Computed values

| Crystal | Theory | Remark | Dissociation energy at 0 K [eV] |
|---|---|---|---|
| gas-phase dissociation BCpMe2⁻ → BCpMe + CH3⁻ | ωB97M-V//ωB97X-D3(BJ) | not checked against measurements | 4.07 |
| gas-phase dissociation VCp(OH)⁺ → VCp + OH⁺ | ωB97M-V//ωB97X-D3(BJ) | not checked against measurements | 11.54 |